Simulation summary

We ran LDA on 3R-MoSe2 [R3m] (biaxially strained by -1% in the (0001) plane) and found that its volume is 19 Å³/atom.

We ran MACE-MPA-0 (machine-learned potential) on Ni3In2Bi2 [C2/m] (biaxially strained by +2.4% in the (010) plane) and found that its volume is 20 Å³/atom.